scheelite-type AgReO4, (001)-oriented surface, 11.6 Å film by rSCAN -> ionization energy 7.43 eV